{"formula": "hexagonal SnAgSc", "sg": "P6̄m2, no. 187", "case": "(112̄0) face, 7.0 Å film", "xc": "SevenNet-0 (machine-learned potential)", "γ_surf [J/m²]": 0.92}